DFT results

Compound & Symmetry & System & Method & Isotropic ¹³C hyperfine coupling constant [MHz] & b(¹³C) (where A∥ = a + 2b) [MHz] & Voronoi spin population of the atom [electrons] \\
\hline
4H-SiC & - & Cl at the C position paired with a N interstitial defect, 4H polytype, charge -1, spin 1/2, on the hexagonal site of C, about Cs symmetry, nucleus: C with 4 Si at 1.85 to 1.89 Å, 4.27 Å from the atom with the most spin, mean of 2 alike & PBEsol on HSE06 geometries & 15.9 & 0.72 & 0.010 \\
C & Fd$\bar{3}$m & N on a lattice site paired with Sn on a lattice site, charge 0, spin 1/2, about Cs symmetry, nucleus: C with 4 C at 1.53 to 1.54 Å, 3.72 Å from the atom with the most spin, mean of 2 alike & DD-PBE0 on HSE06 geometries & 13.5 & 1.25 & 0.010 \\